Simulation summary

formula, system, method, remark, C_Q (e²qQ/h) of ¹⁷O [MHz]
a-InGaZnO4 (cooling rate 3 K/ps), "O atom (bonded to 2 In, 1 Ga and 1 Zn; 2.66 Å from the defect) at interstitial H (charge +1; as a hydroxyl; nearest metals Zn at 2.4 Å, Zn at 2.4 Å, In at 2.6 Å, Zn at 2.7 Å and In at 2.9 Å)", LAK on r2SCAN geometries, such values missed their lab check; a learned potential made the glass, -2.54